We ran r2SCAN+rVV10 with HSE06 band edges on Ag (110) on Ag2BaSnS4 (001), coincidence cell 2 (remark: this method failed a lab check: a barrier's change between two metals on one substrate) and found that its n-type Schottky barrier height is 0.634 eV and its p-type Schottky barrier height is 0.686 eV.
We ran r2SCAN+rVV10 with HSE06 band edges on an arsenene/PtTe2 van der Waals heterostructure and found that its CBO (top layer − the bottom layer) is 0.304 eV.
We ran r2SCAN+rVV10 on AuZn (100) on a SrO (100) substrate (remark: this method failed a lab check: work of separation) and found that its work of separation W_sep is 1.23 J/m2.
We ran DFT (r2SCAN) on rhombohedral Zr2B (space group R-3m, No. 166) and found that its volume is 17 Å^3/atom.
When a PtSTe/HfS2 van der Waals heterostructure is calculated with r2SCAN+rVV10 with HSE06 band edges (remark: unreliable, as it has next to no gap), the CBO (top layer − the bottom layer) is 0.963 eV.
When monolayer Sb2Te3/Sn (101) is calculated with r2SCAN+rVV10 with HSE06 band edges (remark: this method failed a lab check: a barrier's change between two contacts, against spectra), the n-type Schottky barrier height is -0.0933 eV and the p-type Schottky barrier height is 0.827 eV.
We ran r2SCAN+rVV10 with HSE06 band edges on the tetragonal HfO2 (100)/AlInAs2 (100) [zincblende (110)] interface and found that its VBO (film − the substrate) is -4.03 eV and its CBO (film − the substrate) is 0.874 eV.
When the MgF2 (110)/BaMg2P2 (0001) interface is calculated with r2SCAN+rVV10 with HSE06 band edges, the VBO (film − the substrate) is -6.50 eV and the CBO (film − the substrate) is 1.38 eV.
When β-Ga2O3/β-AlIn0.25Ga0.75O3 on β-AlIn0.25Ga0.75O3(−201) is calculated with a dielectric-dependent hybrid+SOC, the CBO (second layer − the first layer) is 0.644 eV, the calculated energy gap of the first layer is 5.10 eV and the calculated energy gap of the second layer is 5.77 eV.
We ran r2SCAN+rVV10 with HSE06 band edges on the Li3TaO4 (001)/InP (100) interface and found that its VBO (film − the substrate) is -2.84 eV and its CBO (film − the substrate) is 1.94 eV.
When Fm-3m Cu(110) on Pa-3 PtAs2(110), fit 2 is calculated with r2SCAN+rVV10, the shortest film–substrate distance is 2.29 Å and the interface dipole potential step ΔV is -0.361 eV.
When I41/a BaWO4(001) on Fd-3m Si(100) is calculated with r2SCAN+rVV10, the work of separation W_sep is 0.970 J/m2, the shortest film–substrate distance is 1.76 Å and the interface dipole potential step ΔV is -1.75 eV.